Calculated properties

[r2SCANh] Bi1 La1 Sr1 Te1 in P4/mmm: theoretical Eg^dir = 0.48 eV, ρ = 6.30 g/cm3, energy relative to competing phases = 42 meV per atom
[HSE06] Cs3 In1 O8 V2 in P-3m1: theoretical Eg^dir = 5.10 eV, theoretical E_gap with SO coupling = 5.06 eV
[HSE06] Ge1 Li2 Se2 in P2_1/m: theoretical Eg^dir = 1.15 eV, theoretical E_gap with SO coupling = 1.08 eV
[HSE06] sodalite-type Na4Ga3Ge3O12Cl: theoretical Eg^dir = 5.46 eV
[r2SCANh] Al3 As5 In2 in I-4m2: theoretical Eg^dir = 1.80 eV, ρ = 4.58 g/cm3
[HSE06+D3] HfSnS3 in Pnma: theoretical Eg^dir = 1.41 eV, theoretical E_gap with SO coupling = 1.41 eV, ρ = 5.82 g/cm3, energy relative to competing phases = -6 meV per atom [expt.: density 5.578 g/cm³ (orthorhombic, calculated from X-ray cell)]
[HSE06] O6 Pt2 Zr1 in P4_2/mnm: theoretical Eg^dir = 2.31 eV
[r2SCAN+U] zircon-type YVO4: theoretical Eg^dir = 3.37 eV [expt.: band gap 3.7 eV (phosphor host, Eu activated)]
[HSE06+D3] Ag1 Cs3 Ga1 Sb3 Zn1 in P2_1/m, spin polarisation off: theoretical Eg^dir = 1.11 eV, ρ = 5.28 g/cm3
[HSE06] Fe1 Si1 W1 in F-43m: theoretical Eg^dir = 1.44 eV
[HSE06] Cs2 Ge2 Te5 in C2/c: theoretical Eg^dir = 1.69 eV
[HSE06] Br16 Cd3 Zn5 in P2/m: theoretical Eg^dir = 4.24 eV
[B3LYP] Ti3SnO8 in Pm: theoretical Eg^dir = 4.35 eV, theoretical E_gap with SO coupling = 4.35 eV, ρ = 4.40 g/cm3, energy relative to competing phases = 104 meV per atom
[HSEsol] NaCdAs in Pbca: theoretical Eg^dir = 0.06 eV, ρ = 5.31 g/cm3, energy relative to competing phases = 31 meV per atom
[HSE06] Ag1 N4 Pa3 S2 in I-4m2: theoretical Eg^dir = 1.91 eV, theoretical E_gap with SO coupling = 1.70 eV, ρ = 9.25 g/cm3, energy relative to competing phases = -20 meV per atom
[HSE06+D3] Ga1 In2 Se3 Si1 in P-3m1: theoretical Eg^dir = 1.20 eV, theoretical E_gap with SO coupling = 1.18 eV, ρ = 5.25 g/cm3, energy relative to competing phases = 21 meV per atom
[HSE06] Ge1 Ra1 Sr1 in Pnma: theoretical Eg^dir = 0.36 eV, theoretical E_gap with SO coupling = 0.38 eV
[r2SCAN+rVV10] PTI (C2HN3) in P6_3/mcm: theoretical Eg^dir = 3.33 eV
[HSE06] Cl6 Ge1 Zn2 in Pna2_1: theoretical Eg^dir = 5.23 eV, ρ = 2.28 g/cm3, energy relative to competing phases = 43 meV per atom
[HSE06] CsCu3S2 in P-3m1: theoretical Eg^dir = 2.88 eV
[r2SCAN] B4 Mo1 Y1 in Pbam: theoretical Eg^dir = 0.47 eV [expt.: band gap 0.28 eV (resistivity vs temperature)]
[HSE06] Al3 Cu1 Sb2 Te2 in P-4m2: theoretical Eg^dir = 1.67 eV, theoretical E_gap with SO coupling = 1.43 eV
[HSE06] AuScO2 in R-3m: theoretical Eg^dir = 2.95 eV
[HSE06] Ca3 Sn1 Te4 in Pm-3m: theoretical Eg^dir = 0.70 eV